NiTeSe (#156), (112̄0) facet, 5.6-Å-thick slab
functional: LDA
workfunction: 5.04 eV

zirconium dioxide (#137), (1 0 0) facet, 9.0-Å-thick slab
functional: vdW-DF-cx
valence band maximum below the vacuum level: 5.22 eV

t-hafnia, (1 0 0) facet, 8.8-Å-thick slab
functional: LDA
avg. NN distance rNN: 2.033 angstrom
film thickness (nucleus to nucleus): 7.174 angstrom
closest atom–atom distance: 1.986 angstrom

W₃Ge₂Si₄ (#12), (1 0 0) facet, 12.0-Å-thick slab
functional: PBE
calculated E_gap: 0.00 eV

Ni₃In₂Bi₂ (#12), (1 1 0) facet, 7.9-Å-thick slab
functional: r2SCAN
workfunction: 4.24 eV

AlCu (R-3m), (10-10) surface, 4.8 Å film
functional: PBE
workfunction: 4.32 eV

Pb₃S₂Se (#139), neutral sulfur vacancy, pure-element reservoirs, 30-atom supercell
functional: PBEsol
formation energy: 2.20 eV

CdMg5O6 (R3)
functional: r2SCAN
remark: doubtful: it includes the strain energy of another functional's geometry
formation energy from the elements: -2.62 eV/atom